- NiCuAl (space group Imm2), (100) surface, 6.9 Å film: PBEsol computed band-gap energy 0.00 eV